Calculations on Li<sub>3</sub>NpO<sub>4</sub> in Fmmm, no. 69 with HISS (remark: doubtful) yield a calculated bandgap of 0.00 eV.

With rVV10, we obtain for C<sub>6</sub>HF<sub>5</sub>O in Cc, no. 9 (uniaxial ε_[100] = -3%, ε<sub>⊥</sub> = 0) a calculated bandgap of 2.62 eV.